First-principles data

With hybrid DFT (HSE06), we obtain for TaCuGaAl in Pmmm, orthorhombic (remark: without LO-TO splitting) a highest optical phonon frequency at Γ of 351 cm-1.